First-principles data

AlSnSe2 (space group I4/mcm) | r2SCAN+rVV10 | E_form -0.67 eV atom⁻¹
C12H24N3O12Tb (space group R3) | r2SCAN+rVV10 | E_form -0.81 eV atom⁻¹
NiGa2TeO6 (space group C2/c) | r2SCAN+U | E_form -1.66 eV atom⁻¹
C12H12N2O3S (space group P-1) | r2SCAN+rVV10 | E_form -0.11 eV atom⁻¹
Ag2Au3Zn6 (space group Cmmm) | r2SCAN meta-GGA | E_form -0.07 eV atom⁻¹
Ta6W (space group C2/m) | r2SCAN meta-GGA | E_form -0.03 eV atom⁻¹
KGdTe2O8 (space group Cmcm) | r2SCAN meta-GGA | E_form -1.84 eV atom⁻¹
NbVPd (space group P-1) | r2SCAN meta-GGA | E_form -0.17 eV atom⁻¹